When interstitial H in LaBiOS2 [P4/nmm] is calculated with r2SCAN+rVV10, against HSE06's band edges, the defect formation energy of interstitial hydrogen in the +1 charge state for E$_{F}$ at the top of the valence band is -0.63 eV.
When the (203) facet of Sc$_{2}$Te [C2/m, no. 12] is calculated with r2SCAN+rVV10, the electron work function is 3.2 eV.
We ran the study of doping limits (r2SCAN, against HSE06's band edges) on ordered AgTe$_{1.5}$S$_{0.5}$ [P2$_{1}$/c, no. 14] and found that its p-type doping limit relative to the valence band maximum is -0.06 eV.
When the Cl interstitial in Sc$_{4}$HfN$_{4}$ [R-3m, no. 166] is calculated with r2SCAN meta-GGA, the binding energy of a single interstitial Cl atom is 2.57 eV, the relaxation volume of one Cl interstitial is 10.6 Å3 and the total magnetic moment of the cell with one extra Cl atom relative to the pristine cell is 0.00 μ_B.